DFT results

formula; symmetry; case; functional; remark; result
TiSb2 (titanium diantimonide); I4/mcm; -; GGA-PBEsol; doubtful: the average over energy may be far from the value at the Fermi level itself, and can even change the other way; DOS within ~0.4 eV of EF 0.438 states/eV per atom
RuCuAl4; P4/nmm; -; GGA-PBE; -; DOS within ~0.4 eV of EF 0.425 states/eV per atom
nickeline (nickel monoarsenide); -; (11-20) face, 5.4 Å film; r²SCAN; -; DOS within ~0.4 eV of EF 0.584 states/eV per atom
TaS2 (tantalum disulphide); -; 2D slab; DFT-LDA; doubtful; DOS within ~0.4 eV of EF 0.603 states/eV per atom
Mo6InAs; Pm-3; Si substituting for In, 1 in 4; GGA-PBEsol; -; DOS within ~0.4 eV of EF 0.528 states/eV per atom
AuCu3Sn4; P2/m; Al_Sn defect (next to 2 Au and 4 Cu), 1 in 16; GGA-PBE; -; DOS within ~0.4 eV of EF 0.357 states/eV per atom
ordered Hf0.5Zr0.5C; P4/mmm; neutral V_Zr defect, 32-atom cell; GGA-PBEsol; -; DOS within ~0.4 eV of EF 0.251 states/eV per atom
ordered Ga0.5In0.5P; C2/m; As_P defect, 1 in 18; DFT-LDA; -; DOS within ~0.4 eV of EF 0.475 states/eV per atom
SrCuSb; P63/mmc; As_Sb defect, 1 in 8; r²SCAN; -; DOS within ~0.4 eV of EF 0.180 states/eV per atom
CdCuSe2; R3m; -; PBE+SOC; -; DOS within ~0.4 eV of EF 0.554 states/eV per atom
B2 TiRu; Pm-3m; -; GGA-PBE; -; DOS within ~0.4 eV of EF 0.299 states/eV per atom
MoRu2Al; Fm-3m; In_Al defect, 1 in 8; optB88-vdW; -; DOS within ~0.4 eV of EF 0.793 states/eV per atom
MAX-phase Ta2GaC; -; N_C defect, 1 in 8; WC; -; DOS within ~0.4 eV of EF 0.359 states/eV per atom
ordered GaSb0.75P0.25; P-43m; Se_Sb defect, 16.7% Se; r²SCAN; -; DOS within ~0.4 eV of EF 0.163 states/eV per atom
HfTaC2; R-3m; Cl_C defect, 25% Cl; r2SCAN+rVV10; -; DOS within ~0.4 eV of EF 0.426 states/eV per atom
NbMoPt4Si6; Pm; Co substituting for Pt (site 3 of 4), 1 in 8; GGA-PBE; -; DOS within ~0.4 eV of EF 0.289 states/eV per atom
Ti3NiSi4; Pm; Ge substituting for Si (10-fold site), 25% Ge; rev-vdW-DF2; -; DOS within ~0.4 eV of EF 0.551 states/eV per atom
HfTaMoSi6; P2; Pb_Ta defect, 1 in 4; GGA-PBE; -; DOS within ~0.4 eV of EF 0.336 states/eV per atom
Hf8C5; R-3m; neutral V_C defect (site 1 of 3), 26-atom cell; GGA-PBEsol; -; DOS within ~0.4 eV of EF 0.501 states/eV per atom
InGa2SbBi2; P3m1; neutral Bi-on-In antisite, 24-atom cell; LAK; -; DOS within ~0.4 eV of EF 0.137 states/eV per atom
NaCrN2; I-42d; neutral Na_Cr defect, 32-atom cell; WC; -; "DOS within ~0.4 eV of EF 0.243 states/eV per atom; electron spin polarization in an energy window around EF 11.31 %; net μ_spin per cell 1.25 μB; largest atomic spin magnetic moment 0.632 μB"
B20 nickel monosilicide; -; Sb_Si defect, 1 in 16; GGA-PBEsol; -; DOS within ~0.4 eV of EF 0.394 states/eV per atom
CuTe (cupric telluride); -; Sb_Te defect in a sheet, 1 in 16; GGA-PBEsol; -; DOS within ~0.4 eV of EF 0.318 states/eV per atom
Mn2CoIrSi2; Pmc21; -; GGA-PBEsol; -; "DOS within ~0.4 eV of EF 0.717 states/eV per atom; electron spin polarization in an energy window around EF -15.23 %; largest atomic spin magnetic moment 2.917 μB"